First-principles data

Q: What does r²SCAN with HSE06 band edges give for the interface between WB2 and N-terminated diamond(111) (remark: this method failed its lab check)?
A: The electron barrier is 2.92 eV and the hole barrier is 2.38 eV.

Q: What does r²SCAN+rVV10 with HSE06 band edges give for the CuBr(110)/Ga2AsP(100) [zincblende (110)] heterointerface, coincidence cell 3 (remark: this method missed its lab check)?
A: The valence offset (film less substrate) is -0.48 eV and the conduction offset (film less substrate) is -0.05 eV.

Q: What does r²SCAN+rVV10 give for PbS(110) covered by NiSi(001) (remark: this method failed a lab check: work of separation)?
A: The work of separation is 1.42 J/m².

Task: estimate the r²SCAN result for the interface between VPt and 4H-SiC(0001).
Answer: interface energy 1.32 J/m²